Computed values

Crystal, System, Method, Remark, Quadrupole coupling eQVzz/h of ⁶⁹Ga [MHz], Net spin on the atom (in its Voronoi cell) [electrons]
GaN, "As substitutional on N paired with a F substitutional on N (AsN–FN), charge +1, spin 1/2, about C1 symmetry, nucleus: Ga with 4 N at 1.93 to 1.95 Å, 5.1 Å from the atom with the most spin", r²SCAN on HSE06 geometries, this charge is never the stable one, -5.49, 0.008